Simulation summary

With GGA-PBEsol, we obtain for rhombohedral In2Ga3As3Bi2 (R3m, rhombohedral) a mean atomic volume of 28.4 Å³/atom.
With SOGGA, we obtain for cubic Ca2PdAu (Fm-3m, cubic) (+1% biaxial strain in the (110) plane) a mean atomic volume of 21.9 Å³/atom.
With PET-OMat-S (machine-learned potential), we obtain for tetragonal Ag4CuSi (P4/mmm, tetragonal) a mean atomic volume of 18.5 Å³/atom.
With optB86b-vdW, we obtain for Y2AlN3 (Immm) (+2.4% biaxial strain in the (010) plane) a mean atomic volume of 13.1 Å³/atom.